amorphous InGaZnO4, O atom (bonded to 2 In and 2 Ga; 2.95 Å from the defect) at an O vacancy (charge +2; the missing O was bonded to 2 In, 1 Ga and 1 Zn; nearest metals Ga at 2.2 Å, Zn at 2.4 Å, In at 2.4 Å, In at 3.0 Å and Zn at 3.4 Å) / r²SCAN (remark: such values missed their lab check; a learned potential made the glass; the sign means little, as η is near 1) / electric quadrupole coupling constant C_Q of the O-17 nucleus -3.75 MHz / quadrupolar asymmetry parameter ηQ 1
amorphous In-Ga-Zn oxide (In:Ga:Zn = 2:2:1), O atom (bonded to 1 In, 1 Ga and 2 Zn; 3.64 Å from the defect) at interstitial H (charge -1; as H on metal; nearest metals Zn at 1.9 Å, In at 1.9 Å, In at 2.1 Å, In at 3.2 Å and In at 3.3 Å) / LAK on r2SCAN geometries (remark: such values missed their lab check; a learned potential made the glass; usually not the lowest form at this charge) / electric quadrupole coupling constant C_Q of the O-17 nucleus 4.12 MHz